First-principles data

- Ga3BN2P2 [No. 156]: PBEsol+D3(BJ) computed band gap 0.0 eV